Simulation summary

Compound & Symmetry & Method & Effective mass of electrons [m₀] \\
\hline
AuYGeS$_{3}$ & #63 & r²SCAN & 0.45 \\
VMn$_{3}$O$_{6}$ & #36 & r²SCAN+U & 2.60 \\
CrAcGeO$_{6}$ & #163 & r²SCAN+U & 4.10 \\
lead chloride fluoride & #62 & r²SCAN & 0.70 \\
CrOBr & Pmmn & r²SCAN+U+rVV10 & 1.60 \\
CuBaTeF & #129 & r²SCAN & 0.34 \\
mercury difluoride & #225 & r²SCAN & 0.32 \\
C$_{8}$H$_{18}$ClLiN$_{2}$O$_{4}$ & #43 & r²SCAN+rVV10 & 4.40 \\
Sn$_{2}$KRbAs$_{2}$ & #156 & r²SCAN+rVV10 & 0.12 \\
MnSr$_{2}$BaS$_{4}$ & #63 & r²SCAN+rVV10 & 0.72 \\
InNaGe$_{2}$O$_{6}$ & #15 & r²SCAN & 0.34 \\
UCrBaO$_{6}$ & #5 & r²SCAN+U & 5.50 \\
Cr$_{5}$O$_{10}$P$_{2}$ & #2 & r²SCAN+U & 16.00 \\
UBaON$_{2}$ & #123 & r²SCAN & 14.00 \\
PuYCs$_{2}$Se$_{4}$ & #10 & r²SCAN+rVV10 & 9.90 \\
BiEu$_{2}$SrNa$_{3}$Sb$_{2}$ & #38 & r²SCAN+rVV10 & 0.25 \\
Ru$_{2}$PtO$_{6}$ & #164 & r²SCAN & 1.70 \\
LaZnFeTiO6 & Pc & r²SCAN+U & 11.00 \\
GeSiON$_{2}$ & #8 & r²SCAN & 0.46 \\
SnK$_{4}$Te$_{2}$Se$_{2}$ & #62 & r²SCAN+rVV10 & 0.51 \\
BaLiKF$_{4}$ & #63 & r²SCAN & 0.60 \\
CuCeBaSe$_{3}$ & #63 & r²SCAN+rVV10 & 0.68 \\
CuPH$_{2}$Se$_{4}$ & #1 & r²SCAN & 1.50 \\
Ca3Pb(CO3)4 & R32 & r²SCAN & 6.50 \\